DFT results

With DFT (r2SCAN), we obtain for GaInSbAs in Pmm2 a volume of 28.7 Å³/atom.
Calculations on C₃H₅NTe₂ in P-1 with HSE06+D3(BJ) (remark: without LO-TO splitting) yield a top optical phonon of 3263 cm-1.